{"compound": "YSc₅N₆", "space_group": "#47", "system": "+1.6% (001) biaxial strain", "method": "DFT (r2SCAN)", "lattice parameter a [Å]": 3.284, "cell length b [Å]": 4.664, "unit-cell parameter c [Å]": 9.654, "D_calc [g/cm^3]": 4.466, "mean nearest-neighbor separation [Å]": 2.277, "shortest bond length from Y to its first coordination sphere [Å]": 2.332}
{"compound": "ZnFe₂Se₄", "space_group": "#227", "system": "ferromagnetic", "method": "DFT (PBE)", "lattice parameter a [Å]": 10.23, "D_calc [g/cm^3]": 6.109, "mean nearest-neighbor separation [Å]": 2.429}
{"compound": "Zn₇S₄Se₃", "space_group": "#160", "method": "DFT (PBEsol)", "lattice parameter a [Å]": 3.873, "unit-cell parameter c [Å]": 66.46, "D_calc [g/cm^3]": 4.748, "mean nearest-neighbor separation [Å]": 2.354, "shortest bond length from Se to its first coordination sphere [Å]": 2.405, "longest center-to-vertex distance in the Se coordination polyhedron [Å]": 2.441}
{"compound": "Ta6GeSi", "space_group": "Pm-3", "method": "DFT (r2SCAN)", "lattice parameter a [Å]": 5.127, "D_calc [g/cm^3]": 14.62, "mean nearest-neighbor separation [Å]": 2.622, "shortest bond length from Ge to its first coordination sphere [Å]": 2.871, "longest center-to-vertex distance in the Ge coordination polyhedron [Å]": 2.871}